Simulation summary

At the WC level, RbK2PtO4(100) surface [I-4m2] (12.7 Å thick film) shows a vacuum work function of 4.2 eV.

At the HSE level, ZrAuGa(11-20) surface [P63mc] (8.7 Å thick film) shows a vacuum work function of 4.5 eV.